Computed values

Within r²SCAN+rVV10, C4H16Cl2N8NiS4 (I4) is found to have a VB1–VB2 splitting in the spin channel of the VBM of 0.51 eV. BiMgCoO5 (P21/c, no. 14) was studied in r²SCAN+U, where its VB1–VB2 splitting in the spin channel of the VBM equals 0.17 eV. BaPdF5 (C2/c) was studied in DFT-r2SCAN, where its VB1–VB2 splitting in the spin channel of the VBM equals 0.66 eV. Within r²SCAN+U, CoSb2O6 (P-31m) is found to have a VB1–VB2 splitting in the spin channel of the VBM of 0.00 eV. Within DFT-r2SCAN, BaAu(SeO3)2 (C2/c, no. 15) is found to have a VB1–VB2 splitting in the spin channel of the VBM of 0.00 eV. Within r²SCAN+U, TlMgUCl6 (P-31c, no. 163) is found to have a VB1–VB2 splitting in the spin channel of the VBM of 0.00 eV and an energy distance to the opposite-spin VBM of 2.40 eV. Within r²SCAN+U, Na3VSiO4(BO3) (P21/m, no. 11) is found to have a VB1–VB2 splitting in the spin channel of the VBM of 0.00 eV. Within r²SCAN+U+rVV10, Tl2CoCl4 (P21/m, no. 11) is found to have a VB1–VB2 splitting in the spin channel of the VBM of 0.06 eV.